First-principles data

BaAsBS4 in C2/m; EV93; conduction-band effective mass 0.82 mₑ
H4SnNI3 in R3, on the lattice of H4SnNBr3; MACE-MPA-0 (machine-learned potential); minimum optical phonon frequency ω_min at the Γ point (imaginary modes negative) 16.08 cm^-1
CeSnO4 in P4/nmm, 2 + 2 superlattice; DFT (r2SCAN); volume per atom 12.2 A^3/atom
NiPt2Fe in C2/m; PBEsol+DMFT; largest paramagnetic-state d-shell local moment at long times 2.647 Bohr magnetons; largest instantaneous d-shell magnetic moment 2.857 Bohr magnetons
NiAuP in P4/nmm; PET-OMat-S (machine-learned potential) (remark: without LO-TO splitting); highest phonon wavenumber at q = 0 (without LO–TO splitting) 329 cm^-1
W3V2Ta in Amm2; hybrid DFT (HSE06); computed VBM–CBM gap 0.00 eV
CsLi3Br4 in Pm-3m; DFT (PBEsol); Hill shear modulus 8.94 GPa; modulus of elasticity (Hill average) 23.14 GPa; largest normal-mode wavenumber at the simulation cell's Brillouin-zone center 186.0 cm^-1; Hill-averaged Poisson ratio 0.294; speed of sound (longitudinal, polycrystalline) 3.115 km/s; transverse elastic wave velocity in the polycrystal 1.681 km/s
CaSn2Sb in P4/mmm, -4.5% biaxial strain in the (001) plane, other dimensions held; hybrid DFT (HSE06); DOS near EF (about ±0.2 eV) 0.421 states/eV per atom; mean in-plane stress (negative in compression) -6.893 GPa
GaIn4P2Sb3 in R3m, +2.4% biaxial strain in the (0001) plane; DFT (PBEsol); volume per atom 30.6 A^3/atom
Mg4CaGe3 in P4/mmm; hybrid DFT (HSE06) (remark: doubtful: it includes the strain energy of another functional's geometry); ΔHf -0.38 eV/atom
HgCdSe2 in P3m1, 4 + 4 superlattice; DFT (r2SCAN); volume per atom 29.2 A^3/atom
Mg4Te5O3 in R3; DFT (PBEsol); ΔHf -1.00 eV/atom